Simulation summary

Within DFT-PBEsol, the (112̄0) face of InGa₂AlO₆ (R3̄) (10.3 Å film) is found to have a surface energy of 1.29 J/m2. The (010) surface of SrNi2ZnF8 (Cmmm) (10.5 Å film) was studied in WC (remark: doubtful: it includes the strain energy of another functional's geometry), where its surface energy equals 0.42 J/m2.